Calculated properties

With HSE06, we obtain for interstitial Cu in MgZn7Se8 [F-43m] (an ordered alloy) a distance from the Cu atom to its nearest neighbour, Se (charge +1) of 2.44 Å.